Calculated properties

SiH2Cl2/SrO-terminated tetragonal SrTiO3(001) (clean), coverage 0.83 per nm², intact by ωB97M-V//r2SCAN+rVV10 (remark: not checked against measurements; the real surface's reconstruction is left out; a bond of the surface opens) => adsorption energy (negative if bound) -3.16 eV
α-quartz SiO2 (P3221), Ge on Si's site next to Mg on Si's site, in its lowest form at each charge by HSE06 hybrid DFT (remark: the supercell may bias an open shell's anisotropy; not checked against measurements) => transition level above the valence band top at a hydrostatic volume change of -1.5% (-1/-2) 3.009 eV, transition level above the valence band top at a hydrostatic volume change of +1.5% (-1/-2) 2.999 eV, transition level above the valence band top at -2% biaxial strain in the (001) plane (-1/-2) 3.005 eV, transition level above the valence band top at +2% biaxial strain in the (001) plane (-1/-2) 2.990 eV, transition level above the valence band top at -1% strain under uniaxial stress along [100] in the most favourable orientation (-1/-2) 3.012 eV, transition level above the valence band top at +1% strain under uniaxial stress along [100] in the most favourable orientation (-1/-2) 2.991 eV
amorphous mixed oxide of indium, gallium and zinc in the atomic proportions 1:1:4, O vacancy holding one H (charge 0; as H on metal; the missing O was bonded to 2 Ga and 2 Zn; nearest metals Ga at 1.8 Å, Zn at 1.8 Å, Zn at 2.5 Å, Ga at 2.6 Å and Zn at 3.3 Å) by HSE06 hybrid DFT (remark: not checked against measurements; a learned potential made the glass; it may ionize in a larger cell) => energy relative to the mean of the two neighbouring charge states (positive if this form is never stable) 0.86 eV
reaction Ru(EtCp)(dmpd)* → Ru(cyclo[C(CH2CH2)CHCHCHCH])(dmpd)* + H* on Ru(10-11), dmpd: 2,4-dimethylpentadienyl by harmonic transition-state theory on r2SCAN+rVV10//rev-vdW-DF2 (remark: the same calculation in rev-vdW-DF2 missed its lab check on barriers; an adsorbate's ring lies on the surface, and has nearly left its metal) => log10 of the backward rate constant in s⁻¹ (300 °C, per site at unit coverages) -27.3
cubic zirconium trialuminide (Pm-3m), N–vacancy complex (N_i–V_Al) by r2SCAN meta-GGA (remark: not checked against measurements) => formation energy relative to that of N's most stable site (extreme Al-rich limit, where a native defect costs no energy) 0.69 eV, formation energy relative to that of N's most stable site (extreme Zr-rich limit, where a native defect costs no energy) 0.00 eV, formation energy relative to that of N's most stable site (chemical potentials midway between their two extremes) 0.09 eV
amorphous phase of GeSe, reaction Ge-Se + CH3OH → Ge-OCH3 + H-Se of one molecule with one Ge-Se bond, at one 2.4 Å bond picked as typical, with the attacked Ge bonded to 2 Se and 2 Ge, and the leaving Se to 2 Ge at an angle of 96° to the bond by r2SCAN+rVV10 (remark: this method missed its lab check on reaction energies; a learned potential made the glass; the search may have missed a lower form) => reaction energy (from the free gas and the empty glass, negative if favourable) 1.20 eV
amorphous Ga-Zn-O with Ga:Zn = 1:5, O atom (bonded to 1 Ga and 3 Zn at 1.87 to 2.20 Å), defect-free, quenched sample 3 by r2SCAN meta-GGA (remark: such values missed their lab check; a learned potential made the glass) => quadrupole coupling C_Q of ¹⁷O 2.85 MHz, field-gradient asymmetry η 0.41
In2O3 (amorphous), In atom (bonded to 6 O at 2.08 to 2.48 Å), defect-free, quenched sample 5 by HSE06 on r2SCAN geometries (remark: such values missed their lab check, which had only other elements; a learned potential made the glass) => quadrupole coupling C_Q of ¹¹⁵In 228 MHz
gas-phase oxidative addition Ir(EtCp)(CO) + H2O → IrH(EtCp)(OH)(CO) by ωB97M-V//ωB97X-D3(BJ) (remark: this method missed its lab check on transition metals' reaction enthalpies; strong spin-orbit coupling is left out) => reaction enthalpy at 298 K -138.3 kJ/mol, Gibbs energy of reaction at 100 °C and 1 bar -74.4 kJ/mol, Gibbs energy of reaction at 200 °C and 1 bar -57.3 kJ/mol, Gibbs energy of reaction at 300 °C and 1 bar -40.4 kJ/mol, Gibbs energy of reaction at 400 °C and 1 bar -23.6 kJ/mol
cubic lanthanum(III) oxide, B incorporated on the O sublattice (BO) by DD-RSH-CAM => distance from the B atom to its nearest neighbour, La (charge -3) 2.44 Å, displacement of the B atom from the lattice site (charge -3) 0.43 Å
the reactant complex of the gas-phase oxidative addition MoHCp(CO)2 + N2H4 → MoH(NH2)2Cp(CO)2, singlet by ωB97M-V//ωB97X-D3(BJ) (remark: not checked against measurements) => enthalpy at 298 K relative to the separated reactants -142.0 kJ/mol
a Si dangling bond (backed by three O) near the interface of SiO2 on Si0.75Ge0.25(110) strained to Si, 4.3 Å into the amorphous SiO2 from interface 2, total charge 0, reaction: Si-H + NH3 → Si-NH2 + H2 by r2SCAN meta-GGA (remark: one path at one site in one model; an end point may not be fully relaxed; may include a change elsewhere in the stack; more than one step, with one saddle converged; not checked against measurements) => energy of the transition state relative to the neutral passivated site alone and NH3 in the gas 1.52 eV
BAs (F-43m) with C on 6.25% of the As sites (2.3×10²¹ cm⁻³), periodic array of neutral dopants, at the undoped r2SCAN lattice, no spin-orbit coupling by LAK on r2SCAN geometries (remark: not checked against measurements) => Fermi level below the valence band edge (undoped host with as many holes in jellium) 0.587 eV
reaction AlH(CH3)2* → Al(CH3)2* + H* on Al-terminated γ-TiAl(110) precovered with 3.7 CH3CH(CH3)O per nm², 1.37 nm² cell by rev-vdW-DF2 (remark: this method missed its lab check on clean surfaces' barriers; an adsorbed state may be short-lived; the layer rearranges into a higher form than its reference, and a lower one may exist; the search may have missed a lower arrangement of the layer; the barrier may be far too high, as the top wasn't joined to the reactant; no saddle, as the path falls straight to the products; further bonds break past the saddle) => energy of the proposed path's top above the adsorbed reactant 0.54 eV
Hf interstitial in a-Ni50Ta50, relaxed from the largest voids, mean over sites by r2SCAN meta-GGA (remark: not checked against measurements; a learned potential made the glass) => solution energy (against bulk Hf) 0.40 eV
thermal ALD of Ni on Ni(111) from Ni(CO)4, then N2H4, doses: 10 Pa for 2 s then 100 Pa for 10 s, with 5 s purges by a mean-field microkinetic model on RPBE//rev-vdW-DF2 (worse than guessing on published processes) (remark: this model missed its lab check; the model has no sink for the precursor's carbon, so any that stays limits growth; saturation is unsure, as dense layers rebuild the surface; unlimited, CVD-like growth from an endless supply of gas) => net Ni growth per cycle (100 °C) 740 atoms/nm², net Ni growth per cycle (200 °C) 80000 atoms/nm², net Ni growth per cycle (300 °C) 170000 atoms/nm², net Ni growth per cycle (400 °C) 160000 atoms/nm²
hydroxylated monoclinic HfO2(-111) surface bearing 2.3 terminal OH and 2.3 bridging OH per nm², reaction O-H* + BH3 → O-BH2* + H2 (first ligand exchange), 1.31 nm² cell by r2SCAN+rVV10 (remark: not checked against measurements; other bonds change too) => reaction energy (from the separated reactants to the separated products) -2.21 eV, reaction energy (from the separated reactants to the adsorbed products, before desorption) -2.42 eV, desorption energy of the gaseous product 0.20 eV
amorphous mixed oxide of indium, gallium and zinc in the atomic proportions 5:1:6, O atom (bonded to 1 In, 1 Ga and 2 Zn; 2.57 Å from the defect) at interstitial H (charge -1; as H on metal; nearest metals In at 1.8 Å, Ga at 2.2 Å, Zn at 2.6 Å, Zn at 2.7 Å and Ga at 2.9 Å) by r2SCAN meta-GGA (remark: not checked against measurements; a learned potential made the glass; usually not the lowest form at this charge; without the cell's charged background, about 0.2 eV higher per unit of positive charge; with the core hole its sign may differ) => initial-state O 1s binding-energy shift (relative to its element's mean in the defect-free film) 0.40 eV, initial-state O 1s binding-energy shift (relative to the same atom without the defect) -0.09 eV
Re (P63/mmc), free-standing 4.02 nm thick (0001) film, 18 atomic layers, 300 K, current along [11-20] by PBEsol + non-self-consistent spin-orbit coupling on rescaled r2SCAN geometries (remark: not checked against measurements; a lower magnetic state may have been missed) => ballistic conductance per width 49.0 G₀/nm, ballistic conductance per cross-sectional area 0.948 ×10¹⁵ S/m², ratio to the bulk's ballistic conductance per area 0.975, ratio to the bulk's conductivity (at the same constant relaxation time) 0.959
In vacancy in the interfacial region of pseudomorphic In0.5Ga0.5As on InP(001), 2.2 Å into the In0.5Ga0.5As from interface 1, at a site bonded to 4 As by HISS (remark: one site in one model; a metastable level in HSE06; the defect moves or rebonds away from this site; the same calculation in HSE06 missed its lab check) => transition level above valence band of In0.5Ga0.5As (+3/+2) 0.36 eV
the reaction RhCp(CO)2* + O* → Rh(cyclo[CCHCHCHCH])(CO)2* + OH* on Rh(100) by rev-vdW-DF2 => C-H distance in the transition state (breaking bond) 1.36 Å, H-O distance in the transition state (forming bond) 1.28 Å, magnitude of the transition state's imaginary frequency (rigid slab) 1496 cm-1, net Bader charge on the adsorbate in the transition state -0.85 e, zero-point correction to the forward barrier -0.03 eV
4H-SiC (P63mc), Mg on Si's site next to Ti on Si's site, 4H polytype, charge -1, spin 1/2, on the quasi-cubic site of Si and the quasi-cubic site of Si, about C1 symmetry, nucleus: Ti with 4 C at 1.92 to 2.03 Å, part of the defect, 4.97 Å from the atom with the most spin by PBEsol on HSE06 geometries (remark: not checked against measurements) => quadrupole coupling eQVzz/h of ⁴⁷Ti -18.9 MHz
protolytic elimination of H2 from SiH2Cl2 + CH3C(O)OH to form SiHCl2OC(CH3)(O) in the gas phase by transition-state theory with Eckart tunneling on PW6B95-D3(BJ)//ωB97X-D3(BJ) (remark: the same calculation in ωB97M-V missed its lab check on rates) => log10 of the rate constant in cm³ molecule⁻¹ s⁻¹ (100 °C, high-pressure limit) -25.2, log10 of the rate constant in cm³ molecule⁻¹ s⁻¹ (200 °C, high-pressure limit) -23.2, log10 of the rate constant in cm³ molecule⁻¹ s⁻¹ (300 °C, high-pressure limit) -21.8, log10 of the rate constant in cm³ molecule⁻¹ s⁻¹ (400 °C, high-pressure limit) -20.8
regular Ga atom (as a self-trapping site) near the interface of amorphous Al2O3 on amorphous InGa3Zn2O8, 1.1 Å into the amorphous InGa3Zn2O8 from interface 1, at a site bonded to 4 O, Fermi level at the VBM of amorphous InGa3Zn2O8 by HISS (remark: one site in one model; not checked against measurements) => formation energy from the neutral site as built (charge 0) 0.00 eV
interstitial B at the metastable form of the coincidence interface of C54 TiSi2(001) with N-terminated TiN(111), one solute atom per 1.38 nm², matched at 7:19 surface cells, rotated by 4.2°, TiN strained by -3.1% and -3.6%, with a the shortest axis and c the longest by RPBE (remark: not checked against measurements; an idealized interface, with no sites tried inside the TiN; the clean interface may be only metastable) => segregation energy from an interstitial site in bulk TiSi2 (negative if bound) (most stable site) -1.00 eV
the aqueous conversion of [NbO(C10H13N2O8)(H2O)] (distorted pentagonal bipyramidal, singlet, ligand bound by 2 amine N and 3 carboxyl O, protonated at carboxyl O) to [Nb(C10H12N2O8)(OH)(H2O)] (square antiprismatic, singlet, ligand bound by 2 amine N and 4 carboxyl O), balanced by liquid water; ligand, in any protonation state: ethylenediaminetetraacetate by ωB97M-V/SMD//B3LYP-D4 with no outer waters (remark: not checked against measurements) => standard Gibbs energy change at 25 °C 5.1 kJ/mol
amorphous In-Ga-O with In:Ga = 1:5, O atom (bonded to 3 Ga; 3.31 Å from the defect) at an O vacancy with one H 4.1 Å away (charge +1; as H on metal; the missing O was bonded to 3 Ga; the metals nearest to the vacant site are Ga at 2.2 Å, Ga at 2.6 Å, Ga at 2.9 Å, Ga at 3.1 Å and Ga at 3.1 Å) by LAK on r2SCAN geometries (remark: such values missed their lab check; a learned potential made the glass) => quadrupole coupling C_Q of ¹⁷O 4.83 MHz
low-density a-InGaZnO4 model with ρ = 5.53 g·cm⁻³, O atom (neighbours Ga at 1.82 Å (which has 4 O), Zn at 1.95 Å (4 O), Ga at 1.96 Å (3 O); 3.04 Å from the defect) at an O vacancy (charge 0; the missing O was bonded to 1 In and 2 Ga; nearest metals Ga at 1.5 Å, In at 1.7 Å, Ga at 2.5 Å, Zn at 3.3 Å and In at 3.4 Å), 1 eV broadening, energy scale calibrated to ZnO's measured peak by r2SCAN with a full core hole (remark: such values missed their lab check; a learned potential made the glass) => onset of the O K-edge absorption (where the cross-section reaches 0.25 Mb) 532.14 eV, centroid of the O K-edge absorption (over 528 to 548 eV) 538.90 eV, peak energy of the O K-edge absorption (1st of 3 peaks) 535.5 eV, peak energy of the O K-edge absorption (2nd of 3 peaks) 540.8 eV, peak energy of the O K-edge absorption (3rd of 3 peaks) 545.4 eV
gallium(III) arsenide, Fe incorporated on the Ga sublattice (FeGa), net spin 5 μB at charge 0 and 4 μB at charge -1 by DD-r2SCAN => mass-weighted displacement ΔQ between the charge states (0/-1) 1.09 amu^½ Å, largest displacement of an atom between the charge states (0/-1) 0.03 Å
β-gallia, F–Fe complex (FO–FeGa), in its lowest form at each charge by DD-r2SCAN (remark: the pair may not be bound; not checked against measurements) => transition level above valence band (+2/+1) 0.62 eV, pressure coefficient of the transition level's height above the valence band (+2/+1) 13 meV/GPa, pressure coefficient of the transition level's depth below the conduction band (+2/+1) 31 meV/GPa
complex of one oxygen vacancy and 2 hydrogen atoms near the interface of orthorhombic-phase Hf0.5Zr0.5O2(100) on amorphous Al2O3, 0.7 Å into the amorphous Al2O3 from interface 1 by r2SCAN meta-GGA (remark: one site in one model; a metastable level in HSE06; the passivant doesn't stay bonded at the defect; the same calculation in HSE06 missed its lab check) => transition level above valence band of orthorhombic Hf0.5Zr0.5O2 (+4/+3) 3.37 eV
ordered Hf0.5Zr0.5O2 (Pc), Si–H complex (Si_Hf–H_i), polar orthorhombic phase, Hf and Zr in alternate (001) planes, charge 0, spin 1/2, about C1 symmetry, nucleus: Hf with 7 O at 2.09 to 2.28 Å, 3.17 Å from the atom with the most spin by r2SCAN on HSE06 geometries (remark: this charge is never the stable one) => net spin on the atom (in its Voronoi cell) 0.004 electrons